Calculated properties

Silicon replacing oxygen (Si_{O}) in C-type Sc₂O₃ was studied in DFT (r2SCAN), where its dNN(Si–O) at q = +6 equals 1.61 Å, its displacement of Si from the lattice site in charge state +6 equals 2.68 Å, its dNN(Si–O) at q = +4 equals 1.66 Å, its displacement of Si from the lattice site in charge state +4 equals 2.14 Å, its dNN(Si–O) at q = +3 equals 1.66 Å and its displacement of Si from the lattice site in charge state +3 equals 2.22 Å.